[DD-PBE0 on r2SCAN geometries] a-SiOₓ, x = 1.75, with a single La interstitial, charge q = +1, EF − E_VBM = Eg/2, mean of the per-cell minimum-energy sites (remark: not checked against measurements; the glass is a bond-switching model): solution energy with a gas-phase La atom as reference = -4.60 eV
[r²SCAN] additional Y atom in organosilicate glass (SiCOH) containing one CH3 group for every three Si, defect charge 0, energetically preferred site of each cell, arithmetic mean over cells (remark: not checked against measurements; the glass is a bond-switching model): solution energy relative to bulk Y = 0.50 eV, solution energy with a gas-phase Y atom as reference = -3.61 eV
[r2SCAN+rVV10] glassy ZrSiO₄, one triplet O2 molecule, most stable site in a single supercell, center 2.75 Å from the nearest unperturbed host atom, shortest guest–host distance d(O–O) = 2.85 Å (remark: not checked against measurements; a learned potential made the glass; the search can miss sites where the gas takes an electron or reacts): gas insertion energy E_ins (w.r.t. the free gas, negative for binding) = -0.30 eV, solution-energy zero-point correction ΔE_ZPE = 0.03 eV
[r²SCAN] densified glassy SiO₂ with a single Co interstitial, defect charge 0, energetically preferred site of each cell, arithmetic mean over cells (remark: not checked against measurements; the glass is a bond-switching model): solution energy relative to bulk Co = 3.07 eV, solution energy with a gas-phase Co atom as reference = -1.56 eV
[r²SCAN] NbC in Fm-3m, Cd on C's site (remark: not checked against measurements): dissolution energy of Cd with bulk Cd and diamond as reference states = 6.18 eV
[r²SCAN] MoN (molybdenum mononitride) in Pnma, No. 62, indium substituting for nitrogen (In_N) (remark: not checked against measurements; the perfect host can distort, which makes this less sure): In impurity formation energy, referenced to bulk In and N₂ = 9.59 eV
[optB86b-vdW on r2SCAN geometries] NbN in P-6m2, Sn on Nb's site, rich limits set by the pure elements or spontaneous vacancies, ignoring other compounds (remark: not checked against measurements): solution energy of Sn under Nb-rich conditions, relative to bulk Sn = 5.06 eV, solution energy of Sn under N-rich conditions, relative to bulk Sn = 2.39 eV
[r²SCAN] WN (tungsten mononitride) in Pm3̄m, No. 221, tin substituting for nitrogen (Sn_N), rich limits from the elemental reference phases or the onset of spontaneous vacancy formation, neglecting secondary compound phases (remark: not checked against measurements): solution energy of Sn under W-rich conditions, relative to bulk Sn = 5.19 eV, solution energy of Sn under N-rich conditions, relative to bulk Sn = 6.15 eV
[RPBE on r2SCAN geometries] NiSi (nickel monosilicide) in Pnma, No. 62, calcium substituting for silicon (Ca_Si) (remark: not checked against measurements): solution energy of Ca relative to bulk Ca and bulk Si = 1.65 eV
[r²SCAN] Mo3Si in Pm-3n, interstitial Br, most stable site, Br next to 1 Si and 3 Mo, host Si displaced off the lattice sites, Br taken from HBr with release of H2 (remark: not checked against measurements; the small cell strains the interstitial, raising its energy): solution energy E_sol excluding zero-point energy = 10.62 eV, dissolution energy including zero-point vibrational energy = 10.64 eV
[PBEsol on r2SCAN geometries] Pd₂Si (palladium silicide) in P6̄2m, No. 189, zirconium substituting for palladium (Zr_Pd), most favorable crystallographically distinct site, rich conditions limited only by the pure elements or spontaneous vacancies, no other intermetallics or compounds included (remark: not checked against measurements; the whole cell distorts, so it may depend on the cell's size): solution energy of Zr under Pd-rich conditions, relative to bulk Zr = -0.26 eV, solution energy of Zr under Si-rich conditions, relative to bulk Zr = -1.41 eV
[r²SCAN] V₂AlC (vanadium aluminum carbide) in P6₃/mmc, No. 194, gallium substituting for aluminum (Ga_Al) (remark: not checked against measurements): solution energy of Ga relative to bulk Ga and bulk Al = 0.04 eV
[RPBE on r2SCAN geometries] ZrN (zirconium nitride) in Fm3̄m, No. 225, palladium substituting for nitrogen (Pd_N), rich limits from the elemental reference phases or the onset of spontaneous vacancy formation, neglecting secondary compound phases (remark: not checked against measurements): solution energy of Pd under Zr-rich conditions, relative to bulk Pd = 2.63 eV, solution energy of Pd under N-rich conditions, relative to bulk Pd = 4.60 eV
[r²SCAN] added Pt atom in a-W₃₉Si₂₃N₃₈, inserted into the largest voids, then relaxed, average over sites (remark: not checked against measurements; a learned potential made the glass): solution energy relative to bulk Pt = 0.16 eV
[r2SCAN+rVV10 on rescaled r2SCAN geometries] TiSi₂ (titanium disilicide) in Fddd, No. 70, iodine in an interstitial position (Iᵢ), most stable configuration, I on the site of a displaced Si atom, 5 Ti and 10 Si neighboring I, host Si left off lattice positions, I from HI with H₂ evolution (remark: not checked against measurements; the small cell strains the interstitial, raising its energy): solution energy E_sol excluding zero-point energy = 4.68 eV, dissolution energy with r2SCAN zero-point correction = 4.70 eV
[r2SCAN on r2SCAN+rVV10 geometries] glassy As₂Se₃, one N2 molecule, min.-energy site, 1 cell, d(center–nearest atom) = 2.8 Å in pristine glass, min. contact d(N···As) = 3.12 Å (remark: not checked against measurements; a learned potential made the glass): gas insertion energy E_ins (w.r.t. the free gas, negative for binding) = 0.16 eV
[rev-vdW-DF2 on r2SCAN+rVV10 geometries] amorphous Ga2O3, one N2 molecule, at one cell's lowest site, centred 0.77 Å from the nearest atom of the undisturbed glass, closest contact N to O 2.48 Å (remark: not checked against measurements; a learned potential made the glass; bonds of the glass change): gas insertion energy E_ins (w.r.t. the free gas, negative for binding) = 1.18 eV
[PBEsol on r2SCAN geometries] Ta₄N₅ in I4/m, No. 87, antimony substituting for nitrogen (Sb_N), most favorable crystallographically distinct site, rich conditions limited only by the pure elements or spontaneous vacancies, no other intermetallics or compounds included (remark: not checked against measurements): solution energy of Sb under Ta-rich conditions, relative to bulk Sb = 5.24 eV, solution energy of Sb under N-rich conditions, relative to bulk Sb = 7.51 eV
[optB86b-vdW on r2SCAN geometries] W2C in P-31m, interstitial Pd (remark: not checked against measurements): solution energy of Pd relative to bulk Pd = 3.99 eV
[RPBE on rescaled r2SCAN geometries] W (tungsten) in Pm3̄n, No. 223, P bound to a monovacancy, preferred of the inequivalent W sites, P surrounded by 10 W, including vacancy formation, P from PH₃ with evolution of H₂ (remark: not checked against measurements): solution energy E_sol excluding zero-point energy = 1.09 eV, dissolution energy with r2SCAN zero-point correction = 0.90 eV
[RPBE on r2SCAN geometries] MoP (molybdenum phosphide) in P6̄m2, No. 187, zirconium substituting for molybdenum (Zr_Mo), rich limits from the elemental reference phases or the onset of spontaneous vacancy formation, neglecting secondary compound phases (remark: not checked against measurements): solution energy of Zr under Mo-rich conditions, relative to bulk Zr = -0.68 eV, solution energy of Zr under P-rich conditions, relative to bulk Zr = -1.94 eV
[optB86b-vdW on r2SCAN geometries] TiTaN2 in I41/amd, Ge on Ta's site, an ordered alloy (remark: not checked against measurements): solution energy of Ge relative to bulk Ge and bulk Ta = 3.92 eV
[PBEsol on r2SCAN geometries] ZrC (zirconium carbide) in Fm3̄m, No. 225, bismuth substituting for zirconium (Bi_Zr), rich limits from the elemental reference phases or the onset of spontaneous vacancy formation, neglecting secondary compound phases (remark: not checked against measurements): solution energy of Bi under Zr-rich conditions, relative to bulk Bi = 6.80 eV, solution energy of Bi under C-rich conditions, relative to bulk Bi = 5.83 eV
[RPBE on r2SCAN geometries] Os (osmium) in P6₃/mmc, No. 194, nickel substitutional (Ni_Os) (remark: not checked against measurements): solution energy of Ni relative to bulk Ni = 0.62 eV